First-principles data

## Ti6Ni7 in R-3m, #166
LDA results
remark: doubtful: it includes the strain energy of another functional's geometry
formation energy per atom: -0.4 eV atom⁻¹